Simulation summary

gas-phase reaction Zr2Br8 → 2 ZrBr4
functional: RPBE//PBE0-D3(BJ)
remark: not checked against measurements
enthalpy change of dissociation at 298 K: -33.7 kJ/mol

a-InGaZnO4 at a low density of 4.75 g/cm³, O atom (bonded to 1 In and 2 Zn; 2.94 Å from the defect) at interstitial H (charge -1; as H on metal; nearest metals Zn at 1.7 Å, In at 1.9 Å, In at 3.4 Å, Zn at 3.5 Å and Ga at 3.5 Å)
functional: DFT (r2SCAN)
remark: not checked against measurements; a learned potential made the glass; usually not the lowest form at this charge; includes a lasting rearrangement of the glass; without the cell's charged background, about 0.2 eV higher per unit of positive charge; with the core hole its sign may differ
O 1s binding energy shift without final-state effects, relative to the O average in the defect-free film: -0.82 eV
O 1s binding energy shift without final-state effects, relative to the same atom in the absence of the defect: -0.42 eV

wurtzite AlN containing 25 at.% scandium relative to total cations, (0001) film at 0% biaxial strain, one quasi-random Al36Sc12N48 cell
functional: DFT (r2SCAN)
remark: not checked against measurements
static relative permittivity εr normal to c at constant strain: 9.07
static dielectric constant along c at fixed strain: 11.98

antipolar orthorhombic (Pbca) ZrO2 with Y on 12.5% of the cation sites and compensating vacancies on 3.12% of the O sites, with the dopants clustered on neighbouring sites, stress-free, Zr28Y4O62 cell
functional: r2SCAN+rVV10
short lattice constant of the pseudocubic cell: 5.084 Å
second-longest pseudocubic lattice parameter: 5.152 Å
longest pseudocubic lattice parameter: 5.256 Å

Al3LuNi2 (No. 191)
functional: DFT (r2SCAN)
a-axis length: 8.865 Å
unit cell dimension c: 4.029 Å
experiment: a = 9, c = 4.032 Å (HoNi2.6Ga2.4 type)

gas-phase reaction SeH2 + NH3 → SeH(NH2) + H2
functional: CCSD(T)//PBE0-D3(BJ)
remark: not checked against measurements
reaction enthalpy change, ΔH_rxn (298 K): 107.5 kJ/mol

two-atom system of uncharged Mn and Ni in free space, lowest electronic state found
functional: scalar-relativistic r2SCAN
highest occupied orbital eigenvalue εH at 1.2 Å: -3.56 eV
highest occupied orbital eigenvalue εH at 1.3 Å: -3.95 eV
highest occupied orbital eigenvalue εH at 1.4 Å: -3.85 eV
highest occupied orbital eigenvalue εH at 1.5 Å: -3.79 eV
highest occupied orbital eigenvalue εH at 1.6 Å: -3.82 eV
highest occupied orbital eigenvalue εH at 1.8 Å: -3.83 eV

wurtzite AlN (P63mc), B on Al's site next to a vacancy of Al, charge 0, spin 3/2, about C1 symmetry, nucleus: Al with 4 N at 1.86 to 1.91 Å, 5.28 Å from the atom with the most spin
functional: PBEsol on HSE06 geometries
remark: the isotropic part lacks core polarization
isotropic component of the aluminum-27 hyperfine interaction: -7.26 MHz
²⁷Al anisotropic hyperfine constant b (A∥ = a + 2b): 0.30 MHz

zinc-blende GaAs (F-43m), I on As's site, charge +2, no free-carrier scattering, 1e20 defects/cm³
functional: r2SCAN + T-matrix and Boltzmann transport
remark: this method missed its lab check on dopants that give free carriers
LTC at 300 K with the defect modelled solely by its mass difference ΔM: 36.5 W/m·K

SiBrCl3(a) → SiBrCl2(a) + Cl(a) on the Si-terminated (10-12) face of NbSi2
functional: RPBE//rev-vdW-DF2
remark: not checked against measurements
reaction energy E_rxn, non-interacting separate adsorbates: -0.72 eV

polar orthorhombic (space group No. 29) ZrO2 co-substituted with Y (6.25% of cation sites) and Ti (3.12% of cation sites) plus compensating O-site vacancies (1.56% of O sites), stress-free, one quasi-random Zr29Y2TiO63 cell, single domain, axis 1 the long one and 3 along the polarization as counted from fluorite
functional: DFT (LDA)
remark: not checked against measurements; functionals disagree widely
effective piezoelectric coefficient d33,f of a clamped film along c: -4.02 pm/V

pristine W(110), reaction AlMe2(OiPr) → AlC4H10O* + CH3* (AlMe2(OiPr) = isopropoxodimethylaluminium) at a full inhibitor layer of acetylacetone (enol) (bound by Hacac → C5H7O2* + ½ H2; 2.7 per nm²), 1.48 nm² cell
functional: rev-vdW-DF2//r2SCAN+rVV10
remark: not checked against measurements; from a constrained structure, not a true saddle
energy of the transition state with respect to the separated reactants: 1.42 eV
Ea from the adsorbed state: 1.92 eV
shift of the transition-state energy by the inhibitor, inhibited less uninhibited surface, each at its best site: 3.97 eV

fcc Rh(111) leads across roughly 10 Å of liquid-quenched Ti3SiN4, the lowest in energy of 3 small samples, listed from the bottom up, close-packed rows parallel, the two leads aligned
functional: RPBE
remark: the same calculation in r2SCAN missed its lab check; a learned potential made the glass
unrelaxed work of separation at the weakest rigid cut: 2.97 J m-2
work of separation after relaxation at the weakest rigid cleavage plane: 2.75 J m-2
rigid W_sep of the interface between lower Rh and Ti3SiN4: 3.62 J m-2
rigid W_sep at the Ti3SiN4/upper Rh interface: 4.16 J m-2

BuNH2 adsorbed on amorphous SiO2 with 4.1 Si-CH3 per nm², coverage 0.69 per nm², intact
functional: ωB97M-V//r2SCAN+rVV10
remark: not checked against measurements; one small patch, and a learned potential made the glass
adsorption energy, defined as E(adsorbate/surface) − E(surface) − E(free adsorbate): -0.67 eV

cluster of 5 tin atoms on the ruthenium (0001) surface with a quarter monolayer of oxygen ordered (2×2) in hcp hollow sites, lowest form found, unreacted with the surface
functional: r2SCAN+rVV10
remark: this method missed its lab check; the slab's magnetism may be an artefact
energy gain per atom on clustering of isolated adatoms (positive if clustering is favourable): 0.05 eV
detachment energy of one atom to an isolated adatom: 0.27 eV
binding energy per atom relative to free atoms (positive = bound): 4.31 eV
binding energy relative to separate adsorbed clusters of 3 and 2 atoms (positive if bound): -0.02 eV

HfO2:Al,Ce (antipolar Pbca, Al = 6.25% of cations, Ce = 3.12% of cations, compensating V_O = 1.56% of O sites), stress-free, one quasi-random Hf29Al2CeO63 cell
functional: r2SCAN+rVV10
remark: not checked against measurements
short lattice constant of the pseudocubic cell: 4.995 Å
second-longest pseudocubic lattice parameter: 5.033 Å
longest pseudocubic lattice parameter: 5.199 Å